compound & case & theory & remark & quadrupole coupling C_Q of ¹⁷O [MHz] \\
\hline
InGaZnO4 in the amorphous phase & O atom (bonded to 3 In and 1 Zn; 2.71 Å from the defect) at an O vacancy (charge 0; the missing O was bonded to 3 In and 1 Zn; nearest metals In at 1.7 Å, Zn at 1.7 Å, In at 2.3 Å, In at 2.6 Å and Ga at 3.6 Å) & LAK on r²SCAN geometries & such values missed their lab check; a learned potential made the glass & 2.57 \\